Simulation summary

| formula | space group | system | functional | result |
|---|---|---|---|---|
| cubic spinel ZnAl2S4 | - | phosphorus substituting for sulfur | r2SCAN, against HSE06's band edges | defect's acceptor level, above the valence-band top 1.38 eV; defect's deepest level, from the nearer band edge 1.38 eV; peak energy of the acceptor's emission 1.54 eV; defect's classical barrier to capture 1.15 eV |
| chalcopyrite MgSiAs2 | I-42d | Li on Mg's site | r2SCAN, against HSE06's band edges | defect's acceptor level, above the valence-band top 0.04 eV; defect's deepest level, from the nearer band edge 0.04 eV |